formula  space group  functional  remark  result
rhombohedral ordered AlP0.6As0.2Sb0.2  R3m, #160  MACE-MPA-0 (machine-learned potential)  without LO-TO splitting  highest optical phonon frequency at Γ 441 cm⁻¹
trigonal La3YS6  P3m1, #156  rev-vdW-DF2  -  theoretical band-gap energy 2.1 eV